Computed values

| formula | symmetry | functional | result |
|---|---|---|---|
| PbPt$_{2}$Si | Pmc2$_{1}$ | PET-MAD-S 1.6 (machine-learned potential) | bulk modulus 117 GPa |
| LaSO | Cmce | r2SCAN | mean electron mass 0.67 m_e |